trigonal MgHgSe2 (P3m1) by PBEsol → formation energy -0.71 eV/atom
orthorhombic GaIn4P5 (Imm2), uniaxial strain ∥ [001]: +1.5% by PBEsol → unit-cell parameter a 4.070 Å, b 20.38 Å, c-axis length 5.877 Å, calculated density 4.661 g/cm3, average distance from each atom to its closest neighbor 2.473 Å, d_min(In–first shell) 2.532 Å